Calculated properties

We ran PBEsol on the band of the O-H stretch of hydrogen-bonded OH bonded to two Zn (the higher in wavenumber of 2 such; one mode per cell) at the reacting site after the step O-MoO2Cl* + H2O → O-MoO2(OH)* + HCl (earlier: MoO2Cl2 binds at O-H and loses Cl as HCl) on amorphous InGaZnO4 surface with 6.9 OH groups per nm² (1.2 nm² cell) (remark: one small patch, and a learned potential made the glass; the product may have lower forms) and found that its mean bond distance of the stretching bonds is 0.979 Å.
We ran rev-vdW-DF2 on the band of the O-H stretch of weakly hydrogen-bonded OH bonded to Si (the higher in wavenumber of 2 such; 3 modes per cell) at the reacting site before the step O-H* + MoCl5 → O-MoCl4* + HCl on α-cristobalite SiO2(101) slab bearing 4.9 single silanols (≡Si-OH) per square nanometer of surface (1.6 nm² cell) and found that its mean bond distance of the stretching bonds is 0.976 Å.
When the band of the antisymmetric C-H stretch of CH3 bonded to Si (6 modes per cell) at the reacting site after the step O-H* + SiMe3(NMe2) → O-SiMe3* + HNMe2 on hydroxylated hexagonal La2O3(0001), with 10.0 OH per nm² (1.2 nm² cell) is calculated with rev-vdW-DF2 (remark: one of several forms of this termination; the product may have lower forms), the mean bond distance of the stretching bonds is 1.105 Å.
We ran r2SCAN+rVV10 on the band of the antisymmetric Si-Cl stretch of Cl bonded to Si (one mode per cell) at the reacting site after the step SiCl2(g) → SiCl2* (at neighbouring atoms of two dimers in one row (bare Ge and bare Ge)) on Si(001)-2×1 surface without adsorbates (2.4 nm² cell) (remark: the product may have lower forms) and found that its mean bond distance of the stretching bonds is 2.057 Å and its Cartesian spring constant between the bonded atoms along the internuclear axis is 14.2 eV/Å².
When the band of the C-H stretch of CH bonded to two C and Ir (the higher in wavenumber of 2 such; 4 modes per cell) at the reacting site before the step C5H5* + H* → CpH (earlier: CpH dissociates at a bond to H) on pristine Ir(111) (1.0 nm² cell) is calculated with r2SCAN+rVV10, the mean bond distance of the stretching bonds is 1.084 Å and the Cartesian spring constant between the bonded atoms along the internuclear axis is 33.0 eV/Å².
When the band of the Hf-N stretch of NH2 bonded to Hf (the lower in wavenumber of 2 such; one mode per cell) at the reacting site after the step N-HfCl2(NH2)* + NH3 → N-HfCl(NH2)2* + HCl (earlier: HfCl4 binds at N-H and loses Cl as HCl, then NH3 replaces the grafted group's Cl with NH2, releasing HCl) on β-Si3N4(0001) with 6.0 NH2 and 6.0 NH per nm² (1.5 nm² cell) is calculated with rev-vdW-DF2 (remark: the product may have lower forms), the mean bond distance of the stretching bonds is 2.146 Å.
We ran r2SCAN+rVV10 on the band of the symmetric Ru-C stretch of CH bonded to two C and Ru (one mode per cell) at the reacting site after the step RuCp2 → Ru(C5H5)* + C5H5* on pristine Rh(111) (1.0 nm² cell) (remark: the product may have lower forms) and found that its mean bond distance of the stretching bonds is 2.236 Å and its Cartesian spring constant between the bonded atoms along the internuclear axis is 4.2 eV/Å².
We ran rev-vdW-DF2 on the band of the Hf-O stretch of OH bonded to Hf (one mode per cell) at the reacting site before the step O-H* + SiH3(NSi2H6) → O-SiH3* + disilazane on hydroxylated m-HfO2(-111) with 2.3 terminal and 2.3 bridging OH groups per nm² (1.3 nm² cell) and found that its mean bond distance of the stretching bonds is 2.050 Å.
When the band of the antisymmetric Ru-O stretch of O bonded to four Ru (the lower in wavenumber of 2 such; one mode per cell) at the reacting site after the step RuCp2 → Ru(C5H5)* + C5H5* on O/Ru(0001) at θ = 1/4 ML, hcp hollow sites, (2×2) (1.0 nm² cell) is calculated with r2SCAN+rVV10 (remark: the product may have lower forms), the mean bond distance of the stretching bonds is 2.051 Å and the Cartesian spring constant between the bonded atoms along the internuclear axis is 7.6 eV/Å².
We ran PBEsol on the band of the Mo-O stretch of O bonded to Ge and Mo (one mode per cell) at the reacting site before the step MoO2Cl* → MoO2* + Cl* (earlier: MoO2Cl2 dissociates at its bond to Cl) on bare Ge(100), with buckled dimers (p(2×2)) (1.3 nm² cell) and found that its mean bond distance of the stretching bonds is 1.834 Å.
We ran PBEsol on the band of the Al-O stretch of OH bonded to Al (mixed with the antisymmetric Al-O stretch of OH bonded to three Al; the 3rd highest in wavenumber of 3 such; one mode per cell) on amorphous Al2O3 with 7.2 OH per nm² (1.1 nm² cell) (remark: one small patch, and a learned potential made the glass) and found that its mean bond distance of the stretching bonds is 1.814 Å.
When the band of the O-H stretch of OH bonded to three Y (2 modes per cell) at the reacting site before the step O-H* + MoO2Cl2 → O-MoO2Cl* + HCl on hydroxyl-bearing (111) face of Y2O3 (bixbyite structure) with 3.1 OH per nm² in bridging sites (1.9 nm² cell) is calculated with r2SCAN+rVV10, the mean bond distance of the stretching bonds is 0.961 Å and the Cartesian spring constant between the bonded atoms along the internuclear axis is 50.1 eV/Å².